α-quartz SiO2, pair made of H at an interstitial site and a P substitutional on Si, charge +1, spin 1/2, about C1 symmetry, nucleus: H with 1 O at 0.96 Å, part of the defect, 3.22 Å from the atom with the most spin
functional: PBEsol on HSE06 geometries
remark: this charge is never the stable one
isotropic ¹H HFCC a_iso: -0.04 MHz
¹H anisotropic hyperfine constant b (A∥ = a + 2b): 1.30 MHz
net unpaired spin inside the atomic Voronoi polyhedron: 0.001 electrons